{"formula": "amorphous InGaZnO4 (cooled at 270 K/ps)", "case": "In atom (neighbours O at 2.07, 2.08, 2.15 and 2.17 Å; nearest metal Zn at 2.91 Å; 4.4 Å from the defect) at an O vacancy (charge +1; the missing O was bonded to 2 In and 1 Ga; nearest metals In at 2.0 Å, In at 2.1 Å, Ga at 2.3 Å, Ga at 3.5 Å and In at 3.8 Å)", "xc": "HSE06 on r2SCAN geometries", "remark": "not checked against measurements; a learned potential made the glass; this method's Ga and In couplings were 30 to 70% too small in two measured radicals; the isotropic part lacks core polarization; this form is never the stable one in HSE06", "A_iso(¹¹⁵In) [MHz]": 163, "¹¹⁵In HFCC (smallest-magnitude principal component) [MHz]": 161, "principal value of A(¹¹⁵In) with the second-largest magnitude [MHz]": 161, "principal ¹¹⁵In hyperfine coupling constant of greatest magnitude [MHz]": 168}
{"formula": "a-InGaZnO (In:Ga:Zn = 2:1:3)", "case": "In atom (neighbours O at 2.15, 2.17, 2.20 and 2.23 Å; nearest metal Zn at 3.13 Å; 2.0 Å from the defect) with the most spin in its sphere at an O vacancy holding one H (charge 0; as H on metal; the missing O was bonded to 2 In and 2 Zn; nearest metals Zn at 1.9 Å, In at 2.0 Å, Zn at 2.0 Å, In at 2.5 Å and In at 3.5 Å)", "xc": "HSE06 on r2SCAN geometries", "remark": "not checked against measurements; a learned potential made the glass; it may ionize in a larger cell; this method's Ga and In couplings were 30 to 70% too small in two measured radicals; the isotropic part lacks core polarization; this form is never the stable one in HSE06", "A_iso(¹¹⁵In) [MHz]": 5491, "¹¹⁵In HFCC (smallest-magnitude principal component) [MHz]": 5419, "principal value of A(¹¹⁵In) with the second-largest magnitude [MHz]": 5423, "principal ¹¹⁵In hyperfine coupling constant of greatest magnitude [MHz]": 5631}